Calculated properties

Calculations on P-4m2 Si₃Ge with 7.5×10²⁰ Ti atoms/cm³ occupying 6.25% of the Ge positions (atomically ordered alloy, neutral dopants on a regular lattice, r2SCAN cell of the dopant-free crystal, SOC off) with HSE06 on r2SCAN geometries (remark: not checked against measurements) yield a mean energy of the Ti d level in the valence band (above the valence band edge) of -1.02 eV, a bottom of the Ti d level in the valence band (above the valence band edge) of -1.10 eV, a top of the Ti d level in the valence band (above the valence band edge) of -0.97 eV, a filling of the Ti d level in the valence band of 100 % and a share on Ti of the Ti d level in the valence band of 28 %.